formula	symmetry	system	functional	remark	result	experiment
Sn2PtS3Se3	#156	-	PET-OMat-S+D3(BJ) (machine-learned potential)	-	shear modulus (Hill average) 24.72 GPa; Young's modulus (Hill average) 62.67 GPa; elastic constant C11 133.8 GPa; elastic constant C12 41.91 GPa; elastic constant C13 25.22 GPa; elastic constant C33 37.48 GPa	-
KNa2SbSeS3	#8	-	r2SCAN+SOC	-	formation energy -1.00 eV/atom	-
SnB2TiS6	#148	-	DFT-PBEsol	-	shear modulus (Hill average) 25.97 GPa; Young's modulus (Hill average) 67.25 GPa; elastic constant C11 121.2 GPa; elastic constant C12 44.17 GPa; elastic constant C13 38.63 GPa; elastic constant C33 53.08 GPa	-
Mo4GaGe	#123	-	DFT-r2SCAN	-	volume 15.2 Å³/atom	-
Li2Ta2SeS3	P3m1	+1.5% uniaxial strain along [1-100]	DFT-PBEsol	-	energy relative to the unstrained cell 1.997 meV/atom; uniaxial stress, positive in tension 2.679 GPa	-
rhombohedral perovskite KNbO3	-	biaxial ε_∥ = +1%, (10-10) plane	DFT-r2SCAN	-	lowest optical phonon at the zone centre (negative if imaginary) 126.0 cm⁻¹; mean lattice thermal conductivity at 300 K 8.457 W/(m K); lattice thermal conductivity across the c axis at 300 K 8.578 W/(m K); lattice thermal conductivity along the c axis at 300 K 8.213 W/(m K); mean lattice thermal conductivity at 300 K with a single isotope of each element 8.501 W/(m K)	unstrained KNbO3 (orthorhombic, Amm2): thermal conductivity 4 W/(m K)
Zr2MoC2N	P-3m1	-	DFT-r2SCAN	-	volume 11.8 Å³/atom	-
SrHfN2	P4/nmm	on the lattice of BaHfN2	DFT-r2SCAN	without LO-TO splitting	highest zone-center phonon frequency 702 cm-1	-
BaCaGe2O6	Fm-3m	-	AFQMC	-	cohesive energy 5.215 eV/atom	-
Pt3GeSi2	#21	-	HSE12s	doubtful; without LO-TO splitting	highest zone-center phonon frequency 373 cm-1	-
Ag3VTe4	#215	biaxial ε_∥ = -2%, (110) plane	DFT-HSE06	-	calculated smallest direct gap 1.438 eV; energy relative to the unstrained cell 2.538 meV/atom; mean in-plane stress, positive in tension -0.593 GPa	-
LaRu2Ge2	I4/mmm	-	DFT-HSE06	doubtful: it includes the strain energy of another functional's geometry	formation energy -0.83 eV/atom	-